Calculated properties

Q: What does DFT-HSE06 give for the nitrogen-on-oxygen substitutional defect in InGaZnO4 (amorphous, low density, 4.75 g/cm³) (Fermi level at the conduction-band minimum, relative to ½N2 and ½O2) (remark: a learned potential made the glass; not checked against measurements, and a related check on crystals missed; a single hole may be bound too weakly)?
A: The site-to-site standard deviation of the formation energy in charge state 0 is 0.21 eV.